| Compound | Symmetry | Case | Theory | Remark | Result | experiment |
|---|---|---|---|---|---|---|
| GeSi3O8 | Cmmm | -0.8% biaxial strain in the (001) plane | PBEsol | without LO-TO splitting | highest phonon wavenumber at q = 0 (without LO–TO splitting) 916 cm^-1 | - |
| Hf2SeTe3 | P3m1 | at 6 GPa | PBE+D3(BJ) | - | average volume per atom 24.7 Å^3/atom | - |
| Ta3NbC4 | Pmm2 | - | PBE | - | formation energy per atom -0.23 eV per atom | - |
| cubic double perovskite Cs2NaBiI6 | - | -1.5% biaxial strain in the (111) plane | PBE | doubtful | harmonic average of the effective mass of holes over crystal directions 1.029 mₑ | - |
| Sr2OsO2S2 | Imm2 | - | MACE-MPA-0 (machine-learned potential) | - | formation energy per atom -1.59 eV per atom | - |
| GeSc2Te4 | - | 2D sheet | HSE06 | - | calculated band gap 0.00 eV | - |
| NbWTe4 | - | sheet | PBEsol | doubtful: the average over energy may be far from the value at the Fermi level itself, and can even change the other way | electronic density of states near the Fermi level (within about 0.2 eV) 0.657 states/eV per atom | - |
| CsCl-type CoAl | - | at 6 GPa | LDA | - | electronic density of states near the Fermi level (within about 0.2 eV) 0.361 states/eV per atom; mean Fermi speed 3.171 10⁵ m/s; direction-averaged ωp 4.229 eV; ρ0λ averaged over transport directions 16.27 10⁻¹⁶ Ω m² | - |
| GeSSe | - | 2D sheet | PBEsol | doubtful: the k-mesh, or the interpolation on it, may be too coarse | mean nearest-neighbour distance 2.463 Å; separation of the outermost nuclei along the surface normal 2.904 Å | - |
| In8P7As | Fmm2 | - | HSE06@PBE | - | calculated band gap 1.18 eV | - |
| CsRbGeI6 | F-43m | - | MACE-MPA-0 (machine-learned potential) | without LO-TO splitting | highest phonon wavenumber at q = 0 (without LO–TO splitting) 115 cm^-1 | - |
| WMn | Cmmm | +2.25% shear strain between [100] and [001] | PBE | - | mean nearest-neighbour distance 2.555 Å; shortest Mn–X distance (X in the first shell) 2.555 Å; longest Mn–neighbour distance in the first coordination sphere 3.138 Å | - |
| Zr2GeSiO8 | P3 | +1.5% uniaxial strain along [11-20] | CHGNet 0.3.0+D3(BJ) (machine-learned potential) | - | strain energy Es 0.556 meV atom⁻¹; uniaxial stress (tension positive) 0.543 GPa | - |
| Al2O3 | Pna21 | +1% biaxial strain in the (001) plane | r2SCAN | - | longest O–neighbour distance in the first coordination sphere 2.238 Å; out-of-plane strain normal to (001) -0.693 % | - |
| RuNiAl2 | P4/mmm | +1.5% shear strain between [100] and [001] | MACE-MPA-0 (machine-learned potential) | - | strain energy Es 0.912 meV atom⁻¹; τ_shear 1.511 GPa | - |
| VO | I4/mmm | at 2 GPa | PBE | - | lattice parameter a 3.012 Å; lattice parameter c 4.245 Å; calculated density 5.773 g cm⁻³; mean nearest-neighbour distance 2.123 Å; shortest O–X distance (X in the first shell) 2.123 Å; longest O–neighbour distance in the first coordination sphere 2.130 Å | VO (rock-salt, Fm-3m) at ambient pressure: density 5.758 g/cm³ (287 K) |
| CdZnS2 | P3m1 | P3m1 order with 25% unlike pairs | Stillinger-Weber (force field) | - | average volume per atom 22.1 Å^3/atom | - |
| Sc2InGaAl2N6 | C2 | - | r2SCAN | - | calculated band gap 2.46 eV | - |
| wurtzite AlSb | P63mc | -2.4% biaxial strain in the (11-20) plane | PBE | - | out-of-plane strain normal to (11-20) 1.705 % | - |
| BaCrSb2 | I4/mmm | at 3 GPa | PBEsol | - | magnetic moment per atom 0.00 μB/atom | - |
| NaLi3C2O6 | C2/m | at 12 GPa | SevenNet-0 (machine-learned potential) | - | average volume per atom 8.4 Å^3/atom | - |
| Ag12Sn3Sb | Pmm2 | - | PET-OMat-S (machine-learned potential) | - | formation energy per atom -0.01 eV per atom | - |
| B1 LaAs | - | -3% biaxial strain in the (001) plane, other dimensions held | MACE-MPA-0 (machine-learned potential) | without LO-TO splitting | highest phonon wavenumber at q = 0 (without LO–TO splitting) 157 cm^-1 | - |
| PbHfTa2Se8 | Cm | - | r2SCAN | doubtful: it includes the strain energy of another functional's geometry | formation energy per atom -0.77 eV per atom | - |